the potassium barium iodide KBaI3 (Cmcm) was studied in PET-OMat-S (machine-learned potential), where its formation energy from the elements equals -1.78 eV/atom.